{"compound": "Ru2GeSi", "space_group": "P21", "system": "-0.75% uniaxial strain along [010]", "method": "PET-OMat-S (machine-learned potential)", "remark": "without LO-TO splitting", "top zone-centre optical mode [cm⁻¹]": 410}
{"compound": "monoclinic Mn3WNa2O8", "space_group": "C2/c", "method": "PBE+U", "net magnetic moment μ [μB per atom]": 0.93}
{"compound": "tetragonal MoTiSr3O7", "space_group": "I4mm", "method": "PET-OMat-S (machine-learned potential)", "remark": "without LO-TO splitting", "top zone-centre optical mode [cm⁻¹]": 624}
{"compound": "RuNiCl6", "system": "sheet, +1% biaxial strain in its plane", "method": "DFT (PBEsol)", "electron affinity [eV]": 5.90}